DFT results

We ran PBEsol on Ag3PS4 (silver thiophosphate) [Pmn21] and found that its mean electron mass is 0.19 electron masses.
When La2YLuO6 [P3m1] (-0.75% biaxial strain in the (0001) plane) is calculated with PBEsol, the mean electron mass is 1.06 electron masses.
We ran r2SCAN on InYBa2Se5 [Cmc21] (-0.5% biaxial strain in the (001) plane) and found that its mean electron mass is 0.25 electron masses.
We ran revTPSS on NbScBa2O6 [P4/mmm] (+1% uniaxial strain along [110]) and found that its mean electron mass is 0.42 electron masses.
When Sn2ZrMg3O9 [P-3m1] is calculated with r2SCAN, the mean electron mass is 0.35 electron masses.
When Hf2ZrSiO8 [I-4m2] (-0.75% biaxial strain in the (001) plane) is calculated with r2SCAN, the mean electron mass is 0.61 electron masses.
We ran PBE on KMgSb [P4/nmm] and found that its mean electron mass is 0.19 electron masses.
When MgO [Fm-3m] (-3% uniaxial strain along [111]) is calculated with PBEsol+D3(BJ), the mean electron mass is 0.35 electron masses.
We ran r2SCAN+D3(BJ) on Si2O3H2 [R-3] (+1.2% uniaxial strain along [0001]) and found that its mean electron mass is 1.34 electron masses.
We ran PBEsol on WPbLi2O6 [P4/m] (on the lattice of Li2TiWO6) and found that its mean electron mass is 0.28 electron masses.
When AgVO3 [Fd-3m] is calculated with PBE, the mean electron mass is 0.53 electron masses.
We ran LDA on Pd3P2S8 (palladium thiophosphate) [P-3m1] (+3% uniaxial strain along [1-100]) and found that its mean electron mass is 1.06 electron masses.